Calculated properties

We ran r2SCAN on Ac2BeO4 (P2_1/c) and found that its formation energy is -3.42 eV/atom.
We ran revTPSS on BaOs2As2 (I4/mmm) and found that its formation energy is -0.35 eV/atom.